r2SCAN meta-GGA gives orthorhombic Ni$_{5}$AgZn$_{6}$ (space group Cmmm, orthorhombic) a resistivity–mean free path product along the worst axis of 13.9 ×10⁻¹⁶ Ω m².
r2SCAN meta-GGA gives orthorhombic CrCo$_{2}$ (space group Cmcm, orthorhombic) a resistivity–mean free path product along the worst axis of 27.9 ×10⁻¹⁶ Ω m².
r2SCAN meta-GGA gives ScAg8Al4 (space group I4/mmm) a resistivity–mean free path product along the worst axis of 16.3 ×10⁻¹⁶ Ω m².
r2SCAN meta-GGA gives tetragonal Sr$_{2}$Pd$_{4}$Ge$_{3}$As (space group P$\bar{4}$m2, tetragonal) a resistivity–mean free path product along the worst axis of 48.6 ×10⁻¹⁶ Ω m².
r2SCAN meta-GGA predicts that trigonal Ni$_{2}$In$_{3}$ (space group P$\bar{3}$m1, trigonal) has a resistivity–mean free path product along the worst axis of 20.2 ×10⁻¹⁶ Ω m².
r2SCAN meta-GGA gives Sc3ZrAu4 (space group R-3m) a resistivity–mean free path product along the worst axis of 12.3 ×10⁻¹⁶ Ω m².
r2SCAN meta-GGA gives orthorhombic Y$_{2}$Si (space group Cmcm, orthorhombic) a resistivity–mean free path product along the worst axis of 80.5 ×10⁻¹⁶ Ω m².
r2SCAN meta-GGA predicts that BaZn2GaAl (space group I-4m2) has a resistivity–mean free path product along the worst axis of 21.2 ×10⁻¹⁶ Ω m².
r2SCAN meta-GGA predicts that tetragonal Ti$_{6}$CuGa (space group P4/mmm, tetragonal) has a resistivity–mean free path product along the worst axis of 28.5 ×10⁻¹⁶ Ω m².
r2SCAN meta-GGA predicts that trigonal LiCeCu$_{2}$P$_{2}$ (space group P$\bar{3}$m1, trigonal) has a resistivity–mean free path product along the worst axis of 130 ×10⁻¹⁶ Ω m² and a charge-current spin polarization P$_{j}$ of -10 %.
r2SCAN meta-GGA predicts that orthorhombic Ti$_{3}$Ta$_{2}$Al$_{3}$ (space group Immm, orthorhombic) has a resistivity–mean free path product along the worst axis of 26.2 ×10⁻¹⁶ Ω m².
r2SCAN meta-GGA predicts that Mn6CoRh (space group P4/mmm) has a resistivity–mean free path product along the worst axis of 18.5 ×10⁻¹⁶ Ω m² and a charge-current spin polarization P$_{j}$ of -39 %.
r2SCAN meta-GGA gives tetragonal Ca$_{2}$Rh$_{2}$Sn (space group P4/mbm, tetragonal) a resistivity–mean free path product along the worst axis of 19.0 ×10⁻¹⁶ Ω m².
r2SCAN meta-GGA gives trigonal SrMgPt$_{2}$Zn$_{2}$ (space group P$\bar{3}$m1, trigonal) a resistivity–mean free path product along the worst axis of 26.8 ×10⁻¹⁶ Ω m².
r2SCAN meta-GGA predicts that tetragonal Mg$_{3}$PdCu$_{2}$ (space group P4/mmm, tetragonal) has a resistivity–mean free path product along the worst axis of 10.5 ×10⁻¹⁶ Ω m².
r2SCAN+rVV10 predicts that tetragonal Ba$_{2}$Ge$_{2}$Bi (space group P4/mbm, tetragonal) has a resistivity–mean free path product along the worst axis of 42.7 ×10⁻¹⁶ Ω m².